According to r2SCAN+rVV10, the reaction Si-H + CH3OH → Si-OCH3 + H2 of one molecule with one Si-H bond in hydrogenated amorphous silicon, with 10% H (modelled as H12Si108) (at one 1.49 Å bond picked as typical, with the attacked Si bonded to 1 H and 3 Si, and the leaving H to 1 Si, with the molecule beside it, before it reacts) (remark: a learned potential made the glass) has a distance from the attacked Si to the leaving H of 1.50 Å, a distance from the attacked Si to the molecule's O of 3.87 Å, a distance from the molecule's O to the transferred H of 0.97 Å and a distance from the leaving H to the transferred H of 2.11 Å.